Task: estimate the r2SCAN+D4 result for Ga2SeS (P-3m1).
Answer: modulus of elasticity in shear 21 GPa and E 51 GPa

Task: estimate the DFT (r2SCAN) result for CrMn4Co10Ga5 (R-3m).
Answer: modulus of elasticity in shear 97 GPa and E 249 GPa

Q: What does DFT (r2SCAN) give for scandium(III) molybdate (Pbcn)?
A: The modulus of elasticity in shear is 24 GPa and the E is 57 GPa.

Q: What does r2SCAN+U give for Cu2O7Sr4 (Cmmm)?
A: The modulus of elasticity in shear is 32 GPa and the E is 82 GPa.

Task: estimate the DFT (r2SCAN) result for zinc-blende BeS (F-43m).
Answer: modulus of elasticity in shear 70 GPa and E 170 GPa

Q: What does DFT (r2SCAN) give for BiCa2MnO6 (Cmc2_1)?
A: The modulus of elasticity in shear is 33 GPa and the E is 85 GPa.

Task: estimate the DFT (r2SCAN) result for Li3Sc5O8 (P-4m2).
Answer: modulus of elasticity in shear 112 GPa and E 272 GPa

Q: What does DFT (r2SCAN) give for Ca4MgZn(AsO4)4·4H2O (P-1)?
A: The modulus of elasticity in shear is 44 GPa and the E is 113 GPa.